{"formula": "SrHgAsI", "sg": "#166", "xc": "rVV10", "single-crystal elastic constant C44 [GPa]": 6.12, "ν (Hill average)": 0.320}
{"formula": "La₂SiO₅", "sg": "#141", "xc": "PET-MAD-S 1.6 (machine-learned potential)", "single-crystal elastic constant C44 [GPa]": 53.20, "ν (Hill average)": 0.329, "polycrystalline longitudinal sound velocity [km s⁻¹]": 6.326, "shear sound speed (polycrystalline) [km s⁻¹]": 3.195, "Debye temperature derived from elastic moduli [K]": 414.1}
{"formula": "K₂MgGeTe₄", "sg": "#121", "xc": "PET-OMAD-S (machine-learned potential)", "single-crystal elastic constant C44 [GPa]": 8.96, "ν (Hill average)": 0.262, "polycrystalline longitudinal sound velocity [km s⁻¹]": 2.740, "shear sound speed (polycrystalline) [km s⁻¹]": 1.557, "Debye temperature derived from elastic moduli [K]": 162.4}
{"formula": "Ga2AlBAs4", "sg": "R3m", "xc": "GFN1-xTB (tight binding)", "single-crystal elastic constant C44 [GPa]": 28.27, "ν (Hill average)": 0.315, "Vickers hardness H_V from an empirical formula [GPa]": 4.805, "polycrystalline longitudinal sound velocity [km s⁻¹]": 4.958, "shear sound speed (polycrystalline) [km s⁻¹]": 2.577, "Debye temperature derived from elastic moduli [K]": 312.9}
{"formula": "Nb₂RuN", "sg": "#187", "xc": "PET-OMat-S (machine-learned potential)", "single-crystal elastic constant C44 [GPa]": 36.39, "ν (Hill average)": 0.382, "polycrystalline longitudinal sound velocity [km s⁻¹]": 6.012, "shear sound speed (polycrystalline) [km s⁻¹]": 2.631, "Debye temperature derived from elastic moduli [K]": 368.7}
{"formula": "Sn₂Ge₂SSe₃", "sg": "#160", "xc": "PBEsol", "remark": "doubtful: it relaxed to a cell whose proportions differ from the given one's by over 8%", "single-crystal elastic constant C44 [GPa]": 12.71, "ν (Hill average)": 0.340, "polycrystalline longitudinal sound velocity [km s⁻¹]": 3.503, "shear sound speed (polycrystalline) [km s⁻¹]": 1.726, "Debye temperature derived from elastic moduli [K]": 201.9}
{"formula": "TiMoVCrC2", "sg": "P4mm", "xc": "MACE-MPA-0 (machine-learned potential)", "single-crystal elastic constant C44 [GPa]": 128.8, "ν (Hill average)": 0.264, "polycrystalline longitudinal sound velocity [km s⁻¹]": 8.258, "shear sound speed (polycrystalline) [km s⁻¹]": 4.676, "Debye temperature derived from elastic moduli [K]": 692.4}
{"formula": "Ag₃SbTe₃", "sg": "#161", "xc": "PET-OMAD-S (machine-learned potential)", "single-crystal elastic constant C44 [GPa]": 14.47, "ν (Hill average)": 0.341, "polycrystalline longitudinal sound velocity [km s⁻¹]": 2.773, "shear sound speed (polycrystalline) [km s⁻¹]": 1.363, "Debye temperature derived from elastic moduli [K]": 151.0}
{"formula": "ScTiCu₄GeAl", "sg": "#123", "xc": "PET-OMAD-S (machine-learned potential)", "single-crystal elastic constant C44 [GPa]": 62.11, "ν (Hill average)": 0.367, "polycrystalline longitudinal sound velocity [km s⁻¹]": 4.931, "shear sound speed (polycrystalline) [km s⁻¹]": 2.257, "Debye temperature derived from elastic moduli [K]": 316.1}
{"formula": "Cu₃Hg₂In₃Te₈", "sg": "#81", "xc": "PBEsol", "single-crystal elastic constant C44 [GPa]": 25.11, "ν (Hill average)": 0.332, "polycrystalline longitudinal sound velocity [km s⁻¹]": 3.317, "shear sound speed (polycrystalline) [km s⁻¹]": 1.663, "Debye temperature derived from elastic moduli [K]": 177.2}
{"formula": "SrCa₂Ga", "sg": "#99", "xc": "PET-OMAD-S (machine-learned potential)", "single-crystal elastic constant C44 [GPa]": 17.16, "ν (Hill average)": 0.253, "polycrystalline longitudinal sound velocity [km s⁻¹]": 3.638, "shear sound speed (polycrystalline) [km s⁻¹]": 2.092, "Debye temperature derived from elastic moduli [K]": 213.0}
{"formula": "Ta₂MoAu", "sg": "#225", "xc": "HSE06", "single-crystal elastic constant C44 [GPa]": 101.0, "ν (Hill average)": 0.407}
{"formula": "Ti₄AsSiN₂", "sg": "#187", "xc": "PET-OMat-S (machine-learned potential)", "single-crystal elastic constant C44 [GPa]": 129.9, "ν (Hill average)": 0.296, "polycrystalline longitudinal sound velocity [km s⁻¹]": 7.290, "shear sound speed (polycrystalline) [km s⁻¹]": 3.923, "Debye temperature derived from elastic moduli [K]": 558.6}
{"formula": "MgHg3S2Se2", "sg": "R3m", "xc": "PBEsol", "single-crystal elastic constant C44 [GPa]": 13.00, "ν (Hill average)": 0.373, "polycrystalline longitudinal sound velocity [km s⁻¹]": 3.323, "shear sound speed (polycrystalline) [km s⁻¹]": 1.494, "Debye temperature derived from elastic moduli [K]": 168.6}
{"formula": "Cs₂AuI", "sg": "#166", "xc": "SevenNet-0 (machine-learned potential)", "single-crystal elastic constant C44 [GPa]": 5.22, "ν (Hill average)": 0.378, "polycrystalline longitudinal sound velocity [km s⁻¹]": 1.545, "shear sound speed (polycrystalline) [km s⁻¹]": 0.683, "Debye temperature derived from elastic moduli [K]": 60.14}
{"formula": "W₅Ru₃", "sg": "#115", "xc": "PET-MAD-S 1.6 (machine-learned potential)", "single-crystal elastic constant C44 [GPa]": 70.20, "ν (Hill average)": 0.341, "polycrystalline longitudinal sound velocity [km s⁻¹]": 5.072, "shear sound speed (polycrystalline) [km s⁻¹]": 2.494, "Debye temperature derived from elastic moduli [K]": 337.2}
{"formula": "Al₃NP₂", "sg": "#115", "xc": "PET-MAD-S 1.6 (machine-learned potential)", "single-crystal elastic constant C44 [GPa]": 86.69, "ν (Hill average)": 0.245, "Vickers hardness H_V from an empirical formula [GPa]": 10.13, "polycrystalline longitudinal sound velocity [km s⁻¹]": 8.701, "shear sound speed (polycrystalline) [km s⁻¹]": 5.053, "Debye temperature derived from elastic moduli [K]": 655.5}
{"formula": "HfMn₃P₂", "sg": "#107", "xc": "MACE-MPA-0 (machine-learned potential)", "single-crystal elastic constant C44 [GPa]": 57.78, "ν (Hill average)": 0.306, "polycrystalline longitudinal sound velocity [km s⁻¹]": 5.299, "shear sound speed (polycrystalline) [km s⁻¹]": 2.799, "Debye temperature derived from elastic moduli [K]": 391.0}
{"formula": "Sr₄PbS₅", "sg": "#87", "xc": "MACE-MPA-0 (machine-learned potential)", "single-crystal elastic constant C44 [GPa]": 23.32, "ν (Hill average)": 0.244, "polycrystalline longitudinal sound velocity [km s⁻¹]": 4.549, "shear sound speed (polycrystalline) [km s⁻¹]": 2.647, "Debye temperature derived from elastic moduli [K]": 289.1}
{"formula": "CaSrAgGa", "sg": "#216", "xc": "PBEsol", "single-crystal elastic constant C44 [GPa]": 26.31, "unscreened plasma energy averaged over polarisation directions [eV]": 4.642, "bulk resistivity × MFP, directional mean [10⁻¹⁶ Ω m²]": 13.29, "ν (Hill average)": 0.294, "polycrystalline longitudinal sound velocity [km s⁻¹]": 3.571, "shear sound speed (polycrystalline) [km s⁻¹]": 1.929}
{"formula": "La2Ir2GeSi", "sg": "P4mm", "xc": "PBEsol", "single-crystal elastic constant C44 [GPa]": 29.97, "ν (Hill average)": 0.253, "polycrystalline longitudinal sound velocity [km s⁻¹]": 3.704, "shear sound speed (polycrystalline) [km s⁻¹]": 2.131, "Debye temperature derived from elastic moduli [K]": 255.6}
{"formula": "MgHg₃S₂Te₂", "sg": "#160", "xc": "PBEsol", "single-crystal elastic constant C44 [GPa]": 9.91, "ν (Hill average)": 0.373, "polycrystalline longitudinal sound velocity [km s⁻¹]": 3.075, "shear sound speed (polycrystalline) [km s⁻¹]": 1.383, "Debye temperature derived from elastic moduli [K]": 150.4}
{"formula": "MgLu₂TiO₆", "sg": "#148", "xc": "PET-OMAD-S (machine-learned potential)", "single-crystal elastic constant C44 [GPa]": 60.89, "ν (Hill average)": 0.284, "polycrystalline longitudinal sound velocity [km s⁻¹]": 5.405, "shear sound speed (polycrystalline) [km s⁻¹]": 2.969, "Debye temperature derived from elastic moduli [K]": 434.1}
{"formula": "CuSiAsSe", "sg": "#160", "xc": "SevenNet-l3i5 (machine-learned potential)", "single-crystal elastic constant C44 [GPa]": 20.14, "ν (Hill average)": 0.335, "polycrystalline longitudinal sound velocity [km s⁻¹]": 4.216, "shear sound speed (polycrystalline) [km s⁻¹]": 2.099, "Debye temperature derived from elastic moduli [K]": 252.2}